DFT results

[DFT (r2SCAN)] ScTaSi2O8 (I-4m2): square root of the c-axis mean-square displacement (MSD) of O at 298 K = 0.063 Å, u_rms,⊥c(O, 298 K) = 0.075 Å